Simulation summary

Task: estimate the PBEsol ΔSCF on r2SCAN+rVV10 geometries result for a Cl atom (bonded to In; one of 3 alike) of intact adsorbed InCl3 on Si(100)-(2×1), with one OH and one H on each dimer, and every OH on the same side of the row (coverage 0.85 per nm²) (remark: its lab check passed, but had no case like this; the surface is metastable, as it has a lower form; less sure, as electrons probably drifted into a level that the hole pulls down).
Answer: Cl 2p3/2 BE (vs. E_vac of the adsorbate-free surface, one-point calibration to experiment) 203.68 eV

Q: What does PBEsol ΔSCF on r2SCAN+rVV10 geometries give for a Cl atom (bonded to W, and to Ta of the surface; Cl-W 2.43 Å, Cl-surface Ta 2.41 Å; one of 2 alike) of intact adsorbed WCl5 on clean, distorted cubic TaN(100) surface (at a coverage of 0.65/nm²) (remark: its lab check passed, but had no case like this; the thin slab distorts; the surface is metastable, as it has a lower form; the slab is probably too thin, so it may be 0.4 eV off)?
A: The binding energy of the Cl 2p3/2 photoemission line (zero at the Fermi level, calibrated using one measured line) is 199.52 eV.

Task: estimate the r2SCAN ΔSCF on r2SCAN+rVV10 geometries result for a Cl atom (bonded to Al; accepting an H bond from N) of intact adsorbed AlMe2Cl on β-Si3N4(0001) carrying 6.0 F nm⁻² and 6.0 NH nm⁻² (at a coverage of 0.67/nm²) (remark: its lab check passed, but had no case like this).
Answer: Cl 2p3/2 BE (vs. E_vac of the adsorbate-free surface, one-point calibration to experiment) 204.03 eV

Task: estimate the PBEsol ΔSCF on r2SCAN+rVV10 geometries result for a Cl atom (bonded to Si; one of 3 alike) of intact adsorbed SiCl4 on F-terminated amorphous HfO2 (6.7 F nm⁻²) (at a coverage of 0.84/nm²) (remark: its lab check passed, but had no case like this; one small patch, and a learned potential made the glass; the surface is metastable, as it has a lower form; at best metastable, as a reacted form is lower).
Answer: Cl 2p3/2 BE (vs. E_vac of the adsorbate-free surface, one-point calibration to experiment) 206.55 eV

Q: What does RPBE ΔSCF on r2SCAN+rVV10 geometries give for a Cl atom (bonded to Al of the surface) of the adsorbed product of the step BCl3 → BCl2* + Cl* on pristine Al(111) (at a coverage of 0.91/nm²) (remark: its lab check passed, but had no case like this; the product may have lower forms)?
A: The binding energy of the Cl 2p3/2 photoemission line (zero at the Fermi level, calibrated using one measured line) is 198.10 eV.

Task: estimate the r2SCAN ΔSCF on r2SCAN+rVV10 geometries result for a Cl atom (in Cl4Ta; bonded to Ta, and to Zn of the surface) of reacted TaCl5 (split into Cl4Ta (on O and Zn) and Cl (on Zn)) on hydroxylated w-ZnO(0001) with a bridging OH coverage of 5.6 nm⁻² (at a coverage of 0.92/nm²) (remark: its lab check passed, but had no case like this; the slab has an unscreened polarization field; the slab's own field lowers the top's lines by roughly 0.2 eV against the substrate's; other products may be lower).
Answer: Cl 2p3/2 BE (vs. E_vac of the adsorbate-free surface, one-point calibration to experiment) 201.80 eV

Q: What does r2SCAN ΔSCF on r2SCAN+rVV10 geometries give for a Cl atom (bonded to Nb) of intact adsorbed NbCl5 on pristine Ir(111) (at a coverage of 0.98/nm²) (remark: its lab check passed, but had no case like this; a charge-transfer final state, so the main line may lie higher)?
A: The binding energy of the Cl 2p3/2 photoemission line (zero at the Fermi level, calibrated using one measured line) is 197.65 eV.

Task: estimate the r2SCAN ΔSCF on r2SCAN+rVV10 geometries result for a surface Cl atom (bonded to Mo of the adsorbate; 0.8 Å below the adsorbate-free surface's top heavy atom) beside reacted MoO2Cl2 (turned into Cl3MoO2 (with Cl from the slab, on Si)) on Si0.5Ge0.5(100)-(2×1), with one Cl on each dimer atom (coverage 0.82 per nm²) (remark: its lab check passed, but had no case like this; one random arrangement of the alloy; other products may be lower; less sure, as electrons probably drifted into a level that the hole pulls down).
Answer: Cl 2p3/2 BE (vs. E_vac of the adsorbate-free surface, one-point calibration to experiment) 204.05 eV

Q: What does r2SCAN ΔSCF on r2SCAN+rVV10 geometries give for a Cl atom (bonded to Mo, and to Ti of the surface; one of 3 alike) of intact adsorbed MoOCl4 on bare, unpassivated (100) TiN (at a coverage of 0.86/nm²) (remark: its lab check passed, but had no case like this; partly dissociated, with a bond stretched by over 18%; may be in another magnetic state; may include a change of magnetic state)?
A: The binding energy of the Cl 2p3/2 photoemission line (zero at the Fermi level, calibrated using one measured line) is 198.29 eV.

Task: estimate the HSE06 ΔSCF on r2SCAN+rVV10 geometries result for a Cl atom (in Cl3Ti; bonded to Ti) of the adsorbed product of the step TiCl4 → TiCl3* + Cl* on bare rutile TiO2(110) (coverage 0.87 per nm²) (remark: its lab check passed, but had no case like this; the product may have lower forms).
Answer: Cl 2p3/2 BE (vs. E_vac of the adsorbate-free surface, one-point calibration to experiment) 204.24 eV

Task: estimate the PBEsol ΔSCF on r2SCAN+rVV10 geometries result for a Cl atom (bonded to Mo; accepting an H bond from O) of intact adsorbed MoO2Cl2 on hydroxyl-covered hexagonal La2O3(0001) bearing 10.0 OH groups per square nanometer (at a coverage of 0.83/nm²) (remark: its lab check passed, but had no case like this; one of several forms of this termination; the surface is metastable, as it has a lower form; partly dissociated, with a bond stretched by over 18%; a bond of the surface opens; a little less sure, as it converged slowly).
Answer: Cl 2p3/2 BE (vs. E_vac of the adsorbate-free surface, one-point calibration to experiment) 202.15 eV

Task: estimate the PBEsol ΔSCF on r2SCAN+rVV10 geometries result for a Cl atom (in Cl3Ti; bonded to Ti) of the adsorbed product of the step O-H* + TiCl4 → O-TiCl3* + HCl on (111) facet of Y2O3 in the bixbyite structure, hydroxylated to 3.1 bridging OH per nm² (at a coverage of 0.52/nm²) (remark: its lab check passed, but had no case like this; the product may have lower forms).
Answer: Cl 2p3/2 BE (vs. E_vac of the adsorbate-free surface, one-point calibration to experiment) 201.99 eV

Q: What does HSE06 ΔSCF on r2SCAN+rVV10 geometries give for a Cl atom (bonded to Si, and to Zr of the surface) of intact adsorbed SiH2Cl2 on clean (-111)-oriented monoclinic ZrO2 surface (at a coverage of 0.75/nm²) (remark: its lab check passed, but had no case like this; at best metastable, as a reacted form is lower)?
A: The Cl 2p3/2 BE (vs. E_vac of the adsorbate-free surface, one-point calibration to experiment) is 204.44 eV.